First-principles data

- alpha-quartz SiO2 in P3221, interstitial B, net spin 1 μB at charge 0 and 0 μB at charge -1, in a metastable form at charge -1: r2SCAN meta-GGA (remark: one charge is never the lowest (negative U); a lower electronic state was found; one vibration describes it poorly; such values missed their lab check) Huang Rhys factor (charge 0, from the geometry of charge -1) 86, effective phonon energy (charge 0, along the 0/-1 configuration coordinate) 24 meV, Huang Rhys factor (charge -1, from the geometry of charge 0) 49, effective phonon energy (charge -1, along the 0/-1 configuration coordinate) 39 meV, emission width at 0 K (hole capture at charge -1) 0.63 eV